First-principles data

α-cristobalite SiO2(101) with 4.9 single silanols per nm², band of the Si-O stretch of OH bonded to Si (mixed with the bend of OH bonded to Si; motion of the slab's own bonds; the higher in wavenumber of 2 such; one mode per cell) at the reacting site before the step O-MoOCl3* + H2S → O-MoOCl2(SH)* + HCl (earlier: MoOCl4 binds at O-H and loses Cl as HCl), 1.6 nm² cell | DFT (PBEsol) (remark: not checked against measurements; rough, from few k-points) | sum of the two in-plane components of the infrared intensity per cell: 2.3 km/mol
β-Si3N4(0001) with 6.0 NH2/nm² and 6.0 NH/nm², band of the antisymmetric Si-N stretch of NH bonded to two Si (one mode per cell) at the reacting site after the step N-H* + HfBr4 → N-HfBr3* + HBr, in-plane cell area of 1.5 nm² | r2SCAN+rVV10 (remark: not checked against measurements; the product may have lower forms) | IR intensity per cell from the dynamic dipole normal to the surface: 6.5 km/mol
Si(100)-(2×1) with 0.5 ML NH2 and 0.5 ML H (one of each on every dimer, NH2 all on one side of the row), band of the rock of CH3 bonded to Si (the 3rd highest in wavenumber of 3 such; one mode per cell) at the reacting site after the step N-H* + SiMe3(NMe2) → N-SiMe3* + HNMe2, in-plane cell area of 1.2 nm² | DFT (PBEsol) (remark: not checked against measurements; the product may have lower forms) | IR intensity per cell from the dynamic dipole normal to the surface: 0.0 km/mol
hydroxylated (-111) surface of monoclinic HfO2 with 2.3 terminal OH/nm² and 2.3 bridging OH/nm², band of the bend of CH bonded to two C and Ru (mixed with the C-C stretch of CH bonded to two C and Ru; the 4th highest in wavenumber of 6 such; 2 modes per cell) at the reacting site after the step O-H* + RuCp2 → O-Ru(C5H5)* + CpH, in-plane cell area of 1.3 nm² | rev-vdW-DF2 (remark: not checked against measurements; the product may have lower forms) | IR intensity per cell from the dynamic dipole normal to the surface: 0.8 km/mol
Ru(0001) surface with a (2×2) overlayer of O in hcp hollows at 0.25 ML coverage, band of the antisymmetric Ru-O stretch of O bonded to C and three Ru (one mode per cell) at the reacting site after the step MeOH → OMe* + H* (MeOH dissociates at a bond to H), in-plane cell area of 1.0 nm² | DFT (PBEsol) (remark: not checked against measurements; the product may have lower forms) | IR intensity per cell from the dynamic dipole normal to the surface: 0.3 km/mol
hydroxylated monoclinic ZrO2(-111) (bridging OH density 4.5 nm⁻²), band of the O-H stretch of weakly hydrogen-bonded OH bonded to Zr (one mode per cell) at the reacting site after the step O-HfCl3* + H2O → O-HfCl2(OH)* + HCl (earlier: HfCl4 binds at O-H and loses Cl as HCl), in-plane cell area of 1.3 nm² | DFT (PBEsol) (remark: not checked against measurements; the product may have lower forms) | IR intensity per cell from the dynamic dipole normal to the surface: 15 km/mol
Ir(111) with a (2×2) O adlayer at quarter-monolayer coverage in fcc hollows, band of the bend of CH bonded to two C and Pt (mixed with the C-C stretch of CH bonded to two C and Pt; the 4th highest in wavenumber of 6 such; one mode per cell) at the reacting site after the step Pt(MeCp)Me3 → C9H15Pt* + H* (Pt(MeCp)Me3 dissociates at a C-H bond of the ring's methyl), in-plane cell area of 1.0 nm² | rev-vdW-DF2 (remark: not checked against measurements; the product may have lower forms) | IR intensity per cell from the dynamic dipole normal to the surface: 0.0 km/mol
amorphous InGaZnO4 with 6.9 OH per nm², band of the O-H stretch of hydrogen-bonded OH bonded to Ga and In (one mode per cell) at the reacting site before the step O-H* + O-AlMe2* → (O)2AlMe* + CH4 (earlier: AlMe3 monomer binds at O-H and loses Me as CH4), 1.2 nm² cell | rev-vdW-DF2 (remark: not checked against measurements; one small patch, and a learned potential made the glass) | IR intensity per cell from the dynamic dipole normal to the surface: 13 km/mol
bare monoclinic WO3(001), band of the antisymmetric Hf-Cl stretch of Cl bonded to Hf (one mode per cell) at the reacting site after the step HfCl4 → HfCl3* + Cl*, 1.1 nm² cell | rev-vdW-DF2 (remark: not checked against measurements; the product may have lower forms) | IR intensity per cell from the dynamic dipole normal to the surface: 11 km/mol
bare Mo(110) surface, band of the C-H stretch of CH3 bonded to C (the lower in wavenumber of 2 such; one mode per cell) at the reacting site before the step Et* + H* → C2H6 (earlier: C2H6 dissociates at a bond to H), in-plane cell area of 1.1 nm² | r2SCAN+rVV10 (remark: not checked against measurements) | IR intensity per cell from the dynamic dipole normal to the surface: 9.9 km/mol